DFT results

HfTiF6 (space group Fm-3m); r2SCAN+U; cell volume per atom 18 Å³ per atom
BiMg2Se3F (space group P2_1/c, No. 14); r2SCAN+rVV10; cell volume per atom 22 Å³ per atom